Computed values

GaVO3 in R-3, No. 148 / r²SCAN+U / rigidity modulus: 89.5 GPa / Young's modulus: 237 GPa